DFT results

the TS for N hopping inward at Co(0001) in its ferromagnetic state (the most weakly bound atom of an adsorbed layer of 4.2 N atoms/nm² (2 per cell), with the others left on the surface, between its most stable site on the surface and that up to 2.15 Å deep) was studied in rev-vdW-DF2, where its vibrational frequency of N in the fixed host (lower of two modes across the path) equals 743 cm⁻¹ and its vibrational frequency of N in the fixed host (higher of two modes across the path) equals 810 cm⁻¹.
Within rev-vdW-DF2, interstitial N in the Cu(110) subsurface (1.8 N atoms/nm², most stable site up to 2.15 Å deep) (remark: a host atom moved far off its site) is found to have a vibrational frequency of N in the fixed host (lowest of three modes) of 238 cm⁻¹, a vibrational frequency of N in the fixed host (middle of three modes) of 358 cm⁻¹ and a vibrational frequency of N in the fixed host (highest of three modes) of 554 cm⁻¹.
Within rev-vdW-DF2, interstitial N in the Mo(100) subsurface (the most weakly bound atom of an adsorbed layer of 10.1 N atoms/nm² (8 per cell), with the others left on the surface, most stable site 2.15 to 4.3 Å deep) is found to have a vibrational frequency of N in the fixed host (lowest of three modes) of 419 cm⁻¹, a vibrational frequency of N in the fixed host (middle of three modes) of 430 cm⁻¹ and a vibrational frequency of N in the fixed host (highest of three modes) of 720 cm⁻¹.
Within rev-vdW-DF2, the N in-diffusion saddle point for the mixed Si–Ti termination of Ti$_{5}$Si$_{3}$(0001) (2.1 N atoms/nm², between its most stable site on the surface and that up to 2.15 Å deep) is found to have a vibrational frequency of N in the fixed host (lower of two modes across the path) of 371 cm⁻¹ and a vibrational frequency of N in the fixed host (higher of two modes across the path) of 693 cm⁻¹.
Within rev-vdW-DF2, the barrier-top configuration for N diffusion into stepped Rh(211) (the most weakly bound atom of an adsorbed layer of 5.6 N atoms/nm² (4 per cell), with the others left on the surface, between its most stable site up to 2.15 Å deep and that 2.15 to 4.3 Å deep) is found to have a vibrational frequency of N in the fixed host (lower of two modes across the path) of 629 cm⁻¹ and a vibrational frequency of N in the fixed host (higher of two modes across the path) of 759 cm⁻¹.